Computed values

LAK gives tetragonal TiNbCN (P4/mmm) a formation energy per atom of -1.10 eV/atom.
PBE+D3(BJ) gives SnPtSSe3 (P3m1) (remark: doubtful: it relaxed to a cell whose proportions differ from the given one's by over 8%) a formation energy per atom of -0.40 eV/atom.
MS2 predicts that orthorhombic LaCr2B6 (Immm) (remark: doubtful: it includes the strain energy of another functional's geometry) has a formation energy per atom of -0.44 eV/atom.
GGA-PBE gives hexagonal MoReSe4 (P-6m2) (remark: doubtful: it includes the strain energy of another functional's geometry) a formation energy per atom of -0.33 eV/atom.
DFT-LDA predicts that α-disodium disulfide (P-62m) has a formation energy per atom of -0.93 eV/atom. In experiments on it, the formation enthalpy is -397 kJ/mol for Na2S2, or -1.029 eV/atom (298 K).
PET-OMat-S (machine-learned potential) predicts that hexagonal RbAu5 (P6/mmm) has a formation energy per atom of -0.21 eV/atom.
GGA-PBE gives Cu2PbGeSe4 (I-4) a formation energy per atom of -0.22 eV/atom.
LAK gives orthorhombic Al2B4N3P3 (Amm2) (remark: doubtful: it includes the strain energy of another functional's geometry) a formation energy per atom of -0.39 eV/atom.
LAK gives LiCu (Pm-3m) a formation energy per atom of 0.06 eV/atom.
GGA-PBE predicts that hexagonal ReSTe (P63mc) (remark: doubtful: it includes the strain energy of another functional's geometry) has a formation energy per atom of 0.03 eV/atom.
GGA-PBEsol predicts that orthorhombic Ag2PdSn (Pmmn) has a formation energy per atom of -0.22 eV/atom.
DFT-LDA predicts that cubic MgIn3 (Pm-3m) has a formation energy per atom of -0.08 eV/atom.
PBEsol+D3(BJ) predicts that Ag2In3 (C2/m) (remark: doubtful: it includes the strain energy of another functional's geometry) has a formation energy per atom of 0.02 eV/atom.
rSCAN gives rhombohedral TaWB2 (R-3m) (remark: doubtful: it includes the strain energy of another functional's geometry) a formation energy per atom of -0.47 eV/atom.
PET-OMat-S (machine-learned potential) gives trigonal Ge2VSbTe5 (P3m1) (remark: doubtful: it includes the strain energy of another functional's geometry) a formation energy per atom of -0.11 eV/atom.
GGA-PBEsol gives monoclinic Hf3TaTi2N6 (C2/m) a formation energy per atom of -1.81 eV/atom.
GGA-PBE predicts that tetragonal CaPbTi2O6 (I-42m) has a formation energy per atom of -2.68 eV/atom.
GGA-PBE gives hexagonal cadmium monosulfide (CdS) (P63mc) a formation energy per atom of -0.63 eV/atom. As measured, CdS (greenockite, P63mc) has a formation enthalpy of -161.9 kJ/mol, or -0.839 eV/atom (298.15 K).
PET-OMat-S (machine-learned potential) predicts that Pt2Sn3 (P63/mmc) has a formation energy per atom of -0.51 eV/atom.
PBE+U gives monoclinic Co2RhO4 (Cm) a formation energy per atom of -1.16 eV/atom.
r²SCAN gives hexagonal K5LiSe3 (P-62m) a formation energy per atom of -1.19 eV/atom.
rSCAN predicts that rhombohedral cobalt monoaluminide (CoAl) (R-3m) (spins ferromagnetic) (remark: doubtful: it includes the strain energy of another functional's geometry) has a formation energy per atom of -0.18 eV/atom. Experimentally, CoAl (Pm-3m) has a formation enthalpy of -26 kcal/mol (298 K).
WC gives tetragonal ordered Hf0.5Zr0.5O2 (I41/a) (remark: doubtful: it includes the strain energy of another functional's geometry) a formation energy per atom of -3.64 eV/atom.
GGA-PBEsol predicts that trigonal ordered NbSSe0.5Te0.5 (P3m1) (P3m1 order with 27% unlike pairs) (remark: doubtful: it includes the strain energy of another functional's geometry) has a formation energy per atom of -0.89 eV/atom.